First-principles data

1. α-cristobalite SiO2(101) with 4.9 single silanols per nm², band of the Si-O stretch of OH bonded to Hf and Si (one mode per cell) at the reacting site after the step O-HfBr3* + H → O-HfBr2* + HBr (earlier: HfBr4 binds at O-H and loses Br as HBr), 1.6 nm² cell: DFT (PBEsol) (remark: not checked against measurements; the product may have lower forms; less sure, as it couples to atoms that were held) infrared intensity per cell for polarization perpendicular to the surface 38 km/mol
2. Ru(0001), with a quarter layer of O in hcp hollows (2×2), band of the symmetric Ru-O stretch of O bonded to three Ru and Ti (the lower in wavenumber of 2 such; one mode per cell) at the reacting site after the step TiCl4 → TiCl3* + Cl*, 1.0 nm² cell: r2SCAN+rVV10 (remark: not checked against measurements; the product may have lower forms) infrared intensity per cell for polarization perpendicular to the surface 0.5 km/mol
3. otherwise H-terminated Si0.5Ge0.5(001)-(2×1), band of the Si-Ge stretch of GeH3 bonded to Si (mixed with the motion of the slab's own bonds; 2 modes per cell) at the reacting site after the step Ge2H6(g) → GeH3* + GeH3* (at the two atoms of one dimer (bare Si and bare Si)), 2.5 nm² cell: rev-vdW-DF2 (remark: not checked against measurements; the product may have lower forms) infrared intensity per cell for polarization perpendicular to the surface 0.0 km/mol
4. bare GaN(10-10) surface, band of the Mo-O stretch of O bonded to Mo (one mode per cell) at the reacting site after the step MoO2Cl2 → MoO2Cl* + Cl*, 1.0 nm² cell: r2SCAN+rVV10 (remark: not checked against measurements; the product may have lower forms) infrared intensity per cell for polarization perpendicular to the surface 46 km/mol
5. clean Si(111)-(2×2) adatom surface, band of the bend of SiH bonded to two Cl and Si (the lower in wavenumber of 2 such; one mode per cell) at the reacting site after the step SiH2Cl2(g) → SiHCl2* + H* (at an adatom and the nearest rest atom (bare Si and bare Si)), 1.5 nm² cell: r2SCAN+rVV10 (remark: not checked against measurements; the product may have lower forms) infrared intensity per cell for polarization perpendicular to the surface 110 km/mol
6. amorphous InGaZnO4 surface model (OH coverage = 6.9 nm⁻²), band of the O-H stretch of hydrogen-bonded OH bonded to two Zn (one mode per cell) at the reacting site after the step O-H* + O-ZnEt* → (O)2Zn* + C2H6 (earlier: ZnEt2 binds at O-H and loses Et as C2H6), 1.2 nm² cell: rev-vdW-DF2 (remark: not checked against measurements; one small patch, and a learned potential made the glass; the product may have lower forms) infrared intensity per cell for polarization perpendicular to the surface 20 km/mol
7. hydroxylated (-111) surface of monoclinic HfO2 with 2.3 terminal OH/nm² and 2.3 bridging OH/nm², band of the wag of H bonded to Hf and Si (mixed with the bend of SiH bonded to Hf and two O; bend of OH bonded to two Hf; the higher in wavenumber of 2 such; one mode per cell) at the reacting site after the step O-H* + SiH3(NSi2H6) → O-SiH3* + disilazane, 1.3 nm² cell: rev-vdW-DF2 (remark: not checked against measurements; the product may have lower forms) infrared intensity per cell for polarization perpendicular to the surface 0.4 km/mol
8. (0001) face of beta-Si3N4 carrying 6.0 NH2 sites and 6.0 NH sites per nm², band of the Si-N stretch of NH2 bonded to Si (mixed with the motion of the slab's own bonds; rock of NH2 bonded to Si; 7 modes per cell) at the reacting site after the step N-MoF5* + N2H4 → N-MoF4(NHNH2)* + HF (earlier: MoF6 binds at N-H and loses F as HF; one surface proton had also moved), 1.5 nm² cell: DFT (PBEsol) (remark: not checked against measurements; the product may have lower forms; rough, from few k-points) per-cell infrared absorption intensity summed over x and y in the surface plane 730 km/mol
9. clean Ge(001)-(2×1) surface, band of the Ge-Si stretch of SiH2 bonded to C and Ge (one mode per cell) at the reacting site after the step SiH3CH3(g) → SiH2CH3* + H* (at the two atoms of one dimer (bare Ge and bare Ge)), 2.6 nm² cell: DFT (PBEsol) (remark: not checked against measurements; the product may have lower forms; rough, from few k-points) per-cell infrared absorption intensity summed over x and y in the surface plane 2.1 km/mol
10. bare anatase TiO2(101), band of the antisymmetric Mo-O stretch of O bonded to Mo and Ti (one mode per cell) at the reacting site after the step MoO2Cl* → MoO2* + Cl* (earlier: MoO2Cl2 dissociates at its bond to Cl), 1.2 nm² cell: r2SCAN+rVV10 (remark: not checked against measurements; the product may have lower forms) infrared intensity per cell for polarization perpendicular to the surface 1.4 km/mol
11. hydroxylated monoclinic ZrO2(001) slab carrying 7.5 bridging OH groups per square nanometer, band of the O-H stretch of OH bonded to two Zr (4 modes per cell), 1.1 nm² cell: DFT (PBEsol) (remark: not checked against measurements) infrared intensity per cell for polarization perpendicular to the surface 40 km/mol
12. clean Mo(110) surface, band of the antisymmetric Mo-C stretch of C bonded to three Mo and O (mixed with the skeletal bend at C bonded to three Mo and O; one mode per cell) at the reacting site after the step Ru(dmbd)(CO)3 → Ru(dmbd)(CO)2* + CO* (dmbd = 2,3-dimethylbutadiene), 1.1 nm² cell: rev-vdW-DF2 (remark: not checked against measurements; the product may have lower forms) infrared intensity per cell for polarization perpendicular to the surface 0.1 km/mol